DFT results

* Sc₇Au₃N₂ [Cmmm, no. 65]: r²SCAN N(EF) 0.90 per eV per atom